Computed values

According to transition-state theory on rev-vdW-DF2//r2SCAN+rVV10, the reaction [C2H3O2]* + Mo(CO)6 → [C2H3O2]Mo(CO)5* + CO at a full inhibitor layer of acetic acid (bound by AcOH + OH* → C2H3O2* + H2O; 5.4 per nm²), less one molecule per cell, on amorphous Al2O3 with 7.2 OH per nm² (1.11 nm² cell, gas at 10 Pa) (remark: not checked against measurements; one patch of a glass that a learned potential made; the reference layer relaxed to a lower form; the slab has a lower form; with estimated vibrations) has a log10 of the net rate per site in s⁻¹, ignoring competing reactions (150 °C) of -9.4, a log10 of the net rate per site in s⁻¹, ignoring competing reactions (250 °C) of -7.6 and a log10 of the net rate per site in s⁻¹, ignoring competing reactions (350 °C) of -6.4. According to transition-state theory on HSE06-D3(BJ)//r2SCAN+rVV10, the reaction [CO2]H* + RuO4 → [CO2]ORuO2(OH)* at a full inhibitor layer of HCOOH (bound by HCOOH + OH* → CHO2* + H2O; 1.4 per nm²) on SiOCH model surface of methylated a-SiO2 (2.8 Si-CH3/nm², 1.4 OH/nm²) (supercell area 1.45 nm², p_gas = 10 Pa) (remark: not checked against measurements; one patch of a glass that a learned potential made; the slab may have a lower form; with estimated vibrations) has a log10 of the net rate per site in s⁻¹, ignoring competing reactions (150 °C) of -2.7, a log10 of the net rate per site in s⁻¹, ignoring competing reactions (250 °C) of -2.1 and a log10 of the net rate per site in s⁻¹, ignoring competing reactions (350 °C) of -1.7. At the transition-state theory on optB88-vdW//r2SCAN+rVV10 level, the reaction N-H* + Hf(NMe2)4 → N-Hf(NMe2)3* + HNMe2 (Hf(NMe2)4 = tetrakis(dimethylamido)hafnium) on amorphous Si3N4 with F and NH surface densities of 4.3 and 4.3 nm⁻², respectively (supercell area 1.16 nm², p_gas = 10 Pa) (remark: r2SCAN+rVV10 missed its lab check on sticking probabilities; crowded by its periodic images; its edge-sharing tetrahedra may be unusually reactive; one patch of a glass that a learned potential made; the slab has a lower form; with estimated vibrations) shows a log10 of the net rate per site in s⁻¹, ignoring competing reactions (150 °C) of 3.8, a log10 of the net rate per site in s⁻¹, ignoring competing reactions (250 °C) of 2.1, a log10 of the net rate per site in s⁻¹, ignoring competing reactions (350 °C) of 0.8 and a log10 of the net rate per site in s⁻¹, ignoring competing reactions (450 °C) of -0.1. According to transition-state theory on r2SCAN+rVV10, the reaction Ru(PhEt)(Et-chd) → Ru(PhEt)* + Et-chd* (Ru(PhEt)(Et-chd) = (1-ethyl-1,4-cyclohexadiene)(ethylbenzene)ruthenium) at a full inhibitor layer of butylphosphonic acid (bound by BuPO3H2 → PC4H10O3* + ½ H2; 5.7 per nm²), less one molecule per cell, on clean Ru(0001) surface (supercell area 1.57 nm², p_gas = 10 Pa) (remark: not checked against measurements; from a constrained structure, not a true saddle; the final products' energy is unknown; the inhibitors move aside, over an unknown barrier; the reference layer relaxed to a lower form; with estimated vibrations) has a log10 of the net rate per site in s⁻¹, ignoring competing reactions (150 °C) of -81.8, a log10 of the net rate per site in s⁻¹, ignoring competing reactions (250 °C) of -66.3 and a log10 of the net rate per site in s⁻¹, ignoring competing reactions (350 °C) of -55.6.